First-principles data

When an N atom (in a molecule with no bond to the surface; bonded to C and Ta) of intact adsorbed Ta(NtBu)(NEt2)3 on β-Si₃N₄(0001) (6.0 NH₂/nm², 6.0 NH/nm²) (surface concentration Γ = 0.67 nm⁻²) is calculated with r²SCAN+rVV10, the N–C bond length is 1.44 Å, the N–Ta bond length is 1.79 Å and the Δz above the uppermost heavy atom of the adsorbate-free surface is 3.7 Å. When an N atom (in C6H4N3; bonded to C and N, and to Hf of the surface) of reacted benzotriazole (split into C6H4N3 (on Hf) and H (on O)) on HfO₂(1̄11) (monoclinic, clean surface) (surface concentration Γ = 0.76 nm⁻²) is calculated with r²SCAN+rVV10 (remark: other products may be lower), the N–C bond length is 1.36 Å, the N-N bond distance is 1.37 Å, the adsorbate–substrate bond distance d(N–Hf) is 2.27 Å and the Δz above the uppermost heavy atom of the adsorbate-free surface is 0.8 Å.